r²SCAN run on hexagonal ZrO, at a pressure of 15 GPa finished: lattice parameter along the a axis = 5.166 Å, c-axis length = 3.141 Å, crystal density = 7.356 g/cm³, mean nearest-neighbour distance = 2.149 Å, minimum distance from Zr to its nearest neighbors = 2.116 Å, longest Zr–neighbour distance in the first coordination sphere = 2.216 Å